Calculations on an Oᵢ (q = 0) center in hexagonal Hg in P6/mmm, #191 (relative to the pure elements, supercell of 27 atoms) with MACE-MPA-0 (machine-learned potential) yield a defect formation energy of 0.1 eV.
Calculations on a Cl_O center in O3-NaCoO₂ (7.14% Cl substitution) with PBE yield a net spin magnetic moment per cell of 1 Bohr magnetons and a largest single-site spin moment (m_max) of 0.266 Bohr magnetons.